1. Si$_2$N$_2$O/Si(001), O atom (bonded to 2 Si at 1.61 to 1.66 Å with an angle of 132°; 0.1 Å into the Si from the interface) in a stack: r2SCAN ΔSCF on HSE06 geometries (remark: atoms' shifts narrowly missed their lab check; one small model of the interface; includes this model's interface dipole) core-level O 1s binding-energy shift (relative to the mean line inside the amorphous Si2N2O) 0.20 eV
2. adsorbed Ta(C$_2$H$_5$)Cl$_4$ + adsorbed H → adsorbed TaCl$_4$ + adsorbed C$_2$H$_6$ on Al-terminated Al$_3$Ta(110): harmonic transition-state theory on r2SCAN+rVV10//rev-vdW-DF2 (remark: the same calculation in rev-vdW-DF2 missed its lab check on barriers; the program warned about an electronic state) log10 of the backward rate constant in s⁻¹ (300 °C, per site at unit coverages) -4.3
3. baddeleyite-type HfO$_2$, Ti–vacancy complex (Ti$_{\mathrm{Hf}}$–Va$_{\mathrm{O}}$), charge 0, spin 1, on the O site with 3 Hf at a mean 2.08 Å, about C1 symmetry, nucleus: O with 3 Hf at 2.05 to 2.10 Å, 3.65 Å from the atom with the most spin: DD-PBE0 on HSE06 geometries isotropic ¹⁷O hyperfine coupling a -3.93 MHz, axial ¹⁷O hyperfine coupling b (A∥ = a + 2b) -1.29 MHz, quadrupole coupling eQVzz/h of ¹⁷O 0.75 MHz, net spin on the atom (in its Voronoi cell) 0.034 electrons
4. polar orthorhombic (Pca21) ZrO2 with Gd on 6.25% of the cation sites and F on 3.12% of the anion sites, stress-free, one quasi-random Zr30Gd2O62F2 cell, single domain, axis 1 the long one and 3 along the polarization as counted from fluorite: GGA-PBEsol (remark: not checked against measurements) piezoelectric constant d33 -2.4 pm/V, piezoelectric constant d31 -2.4 pm/V, piezoelectric constant d32 -2.7 pm/V, piezoelectric constant d15 -3.0 pm/V, piezoelectric constant d24 10.4 pm/V, piezoelectric constant d33,f of a clamped film (along c) -4.10 pm/V
5. corundum (Al$_2$O$_3$), native O interstitial (O$_{\mathrm{i}}$), charge -2, atom: O with 4 Al at 1.86 to 1.94 Å and 3 O at 2.15 to 2.28 Å, part of the defect: PBEsol ΔSCF on r2SCAN geometries (remark: such values missed their lab check) core-level O 1s binding-energy shift (relative to the perfect crystal) -1.95 eV
6. bare tungsten(110), reaction [C4H9O3P]H* + MoO2Cl2 → [C4H9O3P]MoOCl2(OH)* at a full inhibitor layer of butylphosphonic acid (bound by BuPO3H2 → PC4H10O3* + ½ H2; 5.4 per nm²), less one molecule per cell,, 1.48 nm² surface unit cell: optB88-vdW//r2SCAN+rVV10 (remark: not checked against measurements; its electronic state is in doubt; the reference layer relaxed to a lower form; the top may be a constrained point on the way into the layer) transition-state energy (relative to the separated reactants) -0.94 eV
7. non-crystalline Si$_3$N$_4$ with 4.3 surface NH$_2$ and 4.3 surface NH per square nanometer, tetrakis(dimethylamido)hafnium adsorbed on a full inhibitor layer of pivalic acid (bound by tBuCOOH + NH2* → C5H9O2* + NH3; 3.4 per nm²), 1.16 nm² surface unit cell: r2SCAN+rVV10 (remark: one patch of a glass that a learned potential made; the slab has a lower form) shortest distance from the molecule's Hf to an inhibitor's H 3.44 Å, height of the precursor's Hf above the undisturbed layer's top heavy atom 2.9 Å, net Bader charge of the adsorbed molecule 0.01 e
8. decomposition step of surface-bound cyclic CH$_2$CH$_2$CH$_2$CH$_2$CHCH to cyclic CH$_2$CH$_2$CH$_2$CHCHCH plus adsorbed H on Ir(211): rev-vdW-DF2 (remark: not checked against measurements) reaction energy (each species adsorbed separately) -0.95 eV
9. amorphous SiBCN (hydrogen content 8 at.%, cell composition Si$_{28}$B$_{24}$N$_{54}$C$_8$H$_{10}$), one Kr atom, passing through a ring of 4 Si, 3 B and 7 N at one cell's bottleneck, centered 1.6 Å from the nearest atom of the glass before gas insertion, closest approach Kr to B 2.17 Å: r2SCAN+rVV10 (remark: not checked against measurements; the glass is a bond-switching model) barrier to permeation (highest point of the easiest path through the glass, relative to the free gas) 5.74 eV, barrier to diffusion (highest point of the easiest path through the glass, relative to the lowest site) 5.78 eV, zero-point correction to the barrier to permeation 0.03 eV
10. H-covered Si(111), reaction SiH3(g) + H* → SiH4(g) (abstraction by a radical) at a surface Si atom, 1.15 nm² cell: RPBE//r2SCAN+rVV10 (remark: not checked against measurements) adsorption energy before reaction (negative if bound) 0.07 eV, reaction energy (from the separated reactants to the separated products) -0.53 eV, reaction energy (from the separated reactants to the adsorbed products, before desorption) -0.45 eV, desorption energy of the gaseous product -0.09 eV
11. oxygen interstitial in melt-quenched amorphous InGaZnO$_4$ (270 K/ps), at a site where it rests at charge 0 as a peroxide ion, with O bonded to Ga at 1.90 Å, Ga at 2.04 Å, and O bonded to In at 2.31 Å, Zn at 2.31 Å, In at 2.63 Å: HSE (remark: a learned potential made the glass; not checked against measurements, and a related check on crystals missed; one site in one model) transition level above valence band (0/-2) 1.52 eV
12. model 2 of the SiO$_2$/Si(001) interface, O atom (bonded to 2 Si at 1.62 to 1.63 Å with an angle of 149°; 3.3 Å from the defect's centre; 0.6 Å into the amorphous SiO2 from the interface) at a Si dangling bond (backed by three Si, a centre of the Pb family) (charge 0; spin moment 1 μB; 1.1 Å into the Si from the interface) in a stack: PBEsol ΔSCF on HSE06 geometries (remark: atoms' shifts narrowly missed their lab check; one small model of the interface) initial-state part of the O 1s shift (relative to the mean line inside the amorphous SiO2 without the defect) 0.06 eV, final-state (screening) part of the O 1s shift (relative to the mean line inside the amorphous SiO2 without the defect) -1.12 eV